Simulation summary

Within DFT-r2SCAN, a Co dopant on a Ru site (Co$_{Ru}$) in orthorhombic Y$_3$RuO$_7$ (C222$_1$) (1 of 4 replaced) (remark: not the ground state; doubtful) is found to have a substitutional energy of 1.7 eV.
Within DFT-PBEsol, tetragonal Ti$_4$Pt$_3$NiGe$_4$ (P$\bar{4}$m2) is found to have a bulk modulus of 165 GPa.